Task: estimate the r2SCAN result for a Si dangling bond (backed by three Si, a model of the Pb1 centre) with added SH near the interface of SiO2/Si(001) (0.7 Å into the Si from interface 2) (remark: one site in one model; the site was built around H, so may be tight; a lower structure may be missing; not checked against measurements).
Answer: passivation reaction energy (negative if exothermic) exchanging atoms with orthorhombic S8 and H2 molecules (Fermi level at mid-gap of Si) -1.37 eV and passivation reaction energy (negative if exothermic) from H2S, releasing 1/2 H2 (Fermi level at mid-gap of Si) -1.09 eV